rhombohedral barium bismuth oxide by HSE06 -> computed energy gap 0.76 eV
CdCa3O4 (P-3m1) by r²SCAN+rVV10 -> shear modulus 74 GPa, elastic modulus (E) 187 GPa
Ba8Sr7HgO32 (P1) by r2SCAN -> shear modulus 33 GPa, elastic modulus (E) 86 GPa
GdLiRb2H6 (Fm-3m) by r2SCAN -> crystallographic density Dx 3.34 g/cm³, energy above the convex hull of competing phases 142 meV per atom, atomisation energy per atom 2.43 eV atom⁻¹
W6La4O23F (P-1) by HSE06 -> cell volume per atom 15.2 Å³/atom
Bi4LaCs5Te10 (C2/m) by r²SCAN+rVV10 -> crystallographic density Dx 5.93 g/cm³, energy above the convex hull of competing phases 3 meV per atom, atomisation energy per atom 3.11 eV atom⁻¹
Ag2BaGeS4 (I222) by r²SCAN+rVV10 -> crystallographic density Dx 4.93 g/cm³, atomisation energy per atom 4.05 eV atom⁻¹; vs measured: Ag2BaGeS4 (tetragonal, I-42m): density = 4.898 g/cm³ (calculated from X-ray cell)
SnScNaO4 (P2_1/c) by r2SCAN -> shear modulus 72 GPa, elastic modulus (E) 182 GPa
Al4V (C2/m) by r2SCAN (remark: the magnetic order is undecided) -> largest atom-resolved magnetic moment 0.50 Bohr magnetons, saturation magnetisation μ_0M_s 0.00 T, absolute spin polarisation at the Fermi level 0.00 %, energy of the lowest non-ferromagnetic order relative to the ferromagnetic state -1 meV per magnetic atom
MgLi5NaTe4 (P2_1/m) by optB86b-vdW -> net magnetization 0.00 μB per atom
NaLaSe2 (I41/amd) by DD-r²SCANH with spin-orbit coupling -> computed energy gap 3.16 eV
Li4Ca2MgSi2N6 (C2/m) by HSEsol -> computed minimum direct band gap 4.57 eV, crystallographic density Dx 2.89 g/cm³, energy above the convex hull of competing phases -14 meV per atom
Mo2AgCaO8 (P2_1) by r²SCAN+U -> crystallographic density Dx 5.02 g/cm³, energy above the convex hull of competing phases 44 meV per atom
W4HfC5 (P6_3/mmc), (10-10) surface by r2SCAN -> surface energy γ 3.30 J/m2
TiCr2 (Fd-3m), (111) surface, no spin by r2SCAN -> surface energy γ 3.41 J/m2
Mg3HfO2(BO3)2 (P21/c) by r²SCAN+rVV10 -> cell volume per atom 9.9 Å³/atom
MnNi12Ga2Sb (I4/mmm) by r2SCAN -> net magnetization 0.50 μB per atom
Sb7Te (P3m1) by LDA -> shear modulus 18 GPa, elastic modulus (E) 45 GPa
MoMn3O6 (R-3) by r²SCAN+U -> largest atom-resolved magnetic moment 4.10 Bohr magnetons, saturation magnetisation μ_0M_s 0.50 T, energy of the lowest non-ferromagnetic order relative to the ferromagnetic state -7 meV per magnetic atom
ScNi6O8 (Fm-3m) by r2SCAN -> E_form -1.51 eV atom⁻¹
IGZO (ZnInGaO4) (P2/m) by r2SCAN -> computed energy gap 1.60 eV; vs measured: ZnInGaO4 (phase not stated): band gap = 3.4 eV
Sn2GeO6 (Pbcn) by r2SCAN -> crystallographic density Dx 6.86 g/cm³, atomisation energy per atom 4.86 eV atom⁻¹
Sc4SbTe3 (I4/mmm) by r²SCAN+rVV10 -> cell volume per atom 25.2 Å³/atom
WZrSi (Pnma) by r2SCAN -> net magnetization 0.00 μB per atom
TaNiBiCaO6 (Pc) by HSE06 -> largest atom-resolved magnetic moment 1.73 Bohr magnetons, saturation magnetisation μ_0M_s 0.00 T, energy of the lowest non-ferromagnetic order relative to the ferromagnetic state -4 meV per magnetic atom
Al3MnSc2 (P6_3/mmc) by r2SCAN -> shear modulus 76 GPa, elastic modulus (E) 178 GPa
V10BaO15 (Cmce) by r²SCAN+U -> shear modulus 91 GPa, elastic modulus (E) 233 GPa
Ge3As2Te6 (C2/m) by rev-vdW-DF2 -> net magnetization 0.00 μB per atom
realgar (arsenic monosulfide) by r²SCAN+rVV10 -> net magnetization 0.00 μB per atom
h-BN-type magnesium monoxide by derived from a search for surface states (r²SCAN) -> semilocal Eg(surface)/Eg(bulk) 96 %
FeHfSb (F-43m), compare: mixture by PBEsol against the same mixture relaxed again -> energy above the competing phase assemblage at the GGA-PBEsol level -8 meV per atom
Mo2NiO7 (P-1), (001) surface by HSE06, as a correction to r²SCAN+U+rVV10 -> HSE06 ionization potential 9.21 eV, E_vac − E_CBM (HSE06, most stable face) 5.67 eV